Computed values

According to transition-state theory on r2SCAN+rVV10, the reaction GeCl4 → GeCl3* + Cl* on Si(100)-(2×1):H with one H per dimer atom (1.18 nm² slab cell, gas phase at 10 Pa) (remark: this method missed its lab check on sticking probabilities; with estimated vibrations) has a log10 of the pre-exponential factor for the reaction from the adsorbed state in s⁻¹ at 250 °C of 12.5 and a log k (base 10, k in s⁻¹) for the surface reaction from the adsorbed state at 250 °C of -10.1.
According to DFT (PBEsol), the N_O–V_O complex in bixbyite Sc₂O₃ (most stable configuration on the diffusion path) (remark: a rival form or path lies close; not checked against measurements) has a P_min (q = +1, EF at VBM), lowest principal value of the elastic dipole tensor Pij (P > 0 for expansion) of 0.1 eV, a median eigenvalue of Pij for q = +1 and EF = Ev (positive = lattice expansion) of 5.7 eV and a maximum eigenvalue of the elastic dipole tensor Pij for q = +1 and EF = E_VBM (positive = expansive) of 6.5 eV.
At the HSE06 on r2SCAN+rVV10 geometries level, the wurtzite polymorph of GaN (ε = -2% (biaxial), (0001) film, collective wurtzite-to-wurtzite inversion via the layered-hexagonal geometry) shows a calculated bandgap energy (at the transition state) of 3.77 eV.
According to r2SCAN ΔSCF on r2SCAN+rVV10 geometries, a C atom (in C6H10; bonded to 2 C, and to C of the surface) of reacted 3-hexyne (turned into C7H13 (with CH3 from the slab, on Si)) on amorphous SiO₂ bearing 4.1 silicon-bound CH₃ groups per square nanometer (adsorbate coverage of 0.69 per nm²) (remark: not checked against measurements; one small patch, and a learned potential made the glass; other products may be lower) has a core-level C 1s binding-energy shift (relative to C bonded to 2 C in gaseous hexyne) of -0.31 eV, an initial-state part of the C 1s shift (relative to C bonded to 2 C in gaseous hexyne) of 0.92 eV and a final-state (screening) part of the C 1s shift (relative to C bonded to 2 C in gaseous hexyne) of -1.23 eV.
According to r2SCAN+rVV10, AlMe2Cl adsorbed on bare tetragonal W2N(001), of the β-Mo2N type (undissociated, 0.68 molecules/nm²) (remark: the surface is metastable, as it has a lower form) has a shortest Al-W bond length between adsorbate and surface of 2.58 Å, a shortest Cl-W bond length between adsorbate and surface of 2.54 Å, a shortest C-W bond length between adsorbate and surface of 2.30 Å, a maximum change in Al–C bond length upon adsorption of 0.334 Å, a maximum change in Al–Cl bond length upon adsorption of 0.280 Å and a maximum change in C–H bond length upon adsorption of 0.026 Å.
According to PBEsol + Kubo-Greenwood, randomly placed Cl atoms on Ir sites in IrAl in Pm-3m (2.8 per 100 lattice sites, or 6% of the Ir sites, atoms at rest, averaged over directions) (remark: not checked against measurements; spin-orbit coupling, which is left out, would probably raise it; many defects may have changed form on relaxing) has an electrical resistivity in the T → 0 limit of 83.5 micro-ohm cm and a residual electrical resistivity normalized by defect concentration of 30 μΩ cm per % of sites.
According to HSE06 hybrid DFT, CaAu2Si2 in I4/mmm (r2SCAN structure) has a G/A (ballistic) across (001) of 0.541 ×10¹⁵ S/m², a G/A (ballistic) across (100) of 0.484 ×10¹⁵ S/m², a G/A (ballistic) across (110) of 0.471 ×10¹⁵ S/m², a G/A (ballistic) across (101) of 0.491 ×10¹⁵ S/m² and a G/A (ballistic) across (111) of 0.474 ×10¹⁵ S/m².
According to r2SCAN meta-GGA, P on Ga's site in alpha-Ga2O3 in R-3c (remark: this charge state isn't settled) has a Q_Bader(P), q = +2 of 3.68 e and a Q_Bader(P), q = 0 of 2.26 e.
At the HSE06 on r2SCAN geometries level, an O atom (bonded to 1 In, 1 Ga and 1 Zn at 1.82 to 2.21 Å) in amorphous In-Ga-Zn oxide (In:Ga:Zn = 1:1:2) (defect-free, quenched sample 6) (remark: such values missed their lab check; a learned potential made the glass) shows a nuclear quadrupole coupling constant C_Q of ¹⁷O of 5.15 MHz.
At the scalar-relativistic r2SCAN level, a single gas-phase pair of neutral Cl and Rb atoms (pair energy minus the sum of the isolated-atom energies, lowest state found) (remark: not checked against measurements) shows an E_int at R = 1.1 Å of 86.10 eV, an E_int at R = 1.2 Å of 58.20 eV, an E_int at R = 1.3 Å of 40.04 eV, an E_int at R = 1.4 Å of 28.08 eV, an E_int at R = 1.5 Å of 19.77 eV and an E_int at R = 1.6 Å of 13.27 eV.
According to optB86b-vdW on r2SCAN geometries, vacancy-mediated Si diffusion in HfN in Fm3̄m, no. 225 (substitutional on the Hf site, paired with V_Hf) (remark: not checked against measurements; activation energies built on it missed their lab check) has an Em (3D) of 4.16 eV and an E_saddle,max (solute hops) − E_min (solute–vacancy pair) of 0.58 eV.
At the r2SCAN+rVV10 level, the reaction InMe3 → InC2H6* + CH3* (InMe3 = trimethylindium) on a-Al₂O₃ with a surface OH coverage of 7.2 per nm² (1.11 nm² supercell) (remark: one patch of a glass that a learned potential made; the slab has a lower form) shows a dTS(In–C) of the bond cleaved in the reaction of 2.27 Å and a lower limit of the transition-state imaginary frequency of 73 cm⁻¹.
At the LAK on r2SCAN geometries level, a Ga atom (bonded to 5 O; 3.68 Å from the defect) at an O vacancy holding two H (charge 0; as two H on metals; the missing O was bonded to 3 Zn; nearest metals Zn at 1.6 Å, Zn at 2.1 Å, Zn at 2.3 Å, Zn at 3.1 Å and In at 3.7 Å) in InGaZnO₄ quenched into the amorphous state at 270 K ps⁻¹ (remark: such values missed their lab check; a learned potential made the glass) shows a quadrupole interaction constant C_Q of the ⁷¹Ga nucleus of 25.1 MHz.
According to PBEsol on r2SCAN geometries, a single interstitial In atom in a-Si₂N₂O (most stable site in each amorphous cell, cell-averaged) (remark: not checked against measurements; a learned potential made the glass; charge or spin leaves the guest in some cells; the guest binds to a flaw of the glass in some cells) has a (+1/0) thermodynamic transition level above the valence band edge of 2.18 eV.
At the HISS level, an N dangling bond (backed by two Si and one Al) with Se in place of the N near the interface of Si3N4 on the polar faces of Al0.25Ga0.75N (1.1 Å into the amorphous Si3N4 from interface 1, the metal face, (0001), of Al0.25Ga0.75N against Si3N4) (remark: one site in one model; shallow levels aren't counted; a stable charge may be missing) shows a stable charge state across the Al₀.₂₅Ga₀.₇₅N band gap of 0.00 e.
According to r2SCAN+rVV10, N₂H₄/Si₀.₅Ge₀.₅(100)-p(2×2), bare surface, buckled dimers (undissociated, 0.82 molecules/nm²) (remark: one random arrangement of the alloy) has an E_def(surface) of 0.21 eV, an adsorbate contribution to the deformation energy of 0.14 eV, an interaction energy of the deformed adsorbate and surface of -2.18 eV, a nonlocal dispersion contribution to the adsorption energy of -0.18 eV, an adsorption ΔZPE of 0.09 eV and a harmonic wavenumber of the highest-frequency adsorbate mode of 3440 cm⁻¹.